First-principles data

crystal; symmetry; case; functional; remark; effective mass of electrons [m₀]; experimental value
Pb2ZrTiO6; Pmm2; -0.75% (001) biaxial strain; DFT (LDA); doubtful; 0.88; -
IBrCl2; P-1; -; r2SCAN+D3(BJ); -; 0.60; -
Ba2AsBr; R-3m; -; DFT (LDA); -; 0.46; -
NaLiZnS2; P3m1; -0.75% biaxial strain in the (0001) plane; BLYP+D3; -; 0.21; -
C9H9NO2; P-1; -; r2SCAN+D3(BJ); doubtful; 1.47; -
Y2S2Se; C2/m; -; DFT-PBEsol; -; 0.42; -
BeMnS2; I-42d; at 1.5 GPa; DFT-HSE06; -; 0.80; -
Cd2HfTiO6; R3; -1.5% uniaxial strain along [0001]; N12; doubtful; 1.88; -
Rb2ZnHgF6; Fm-3m; -; DFT-PBEsol; -; 0.41; -
LiSbO2; P21/m; -; r2SCAN+D3(BJ); -; 1.09; -
Ag2CuPO4; P1; -; LAK; -; 0.86; -
33R-SiC; R3m; +1.2% biaxial strain in the (10-10) plane; DFT-PBEsol; -; 0.49; unstrained SiC (phase not stated): electron mass = 0.6 m_e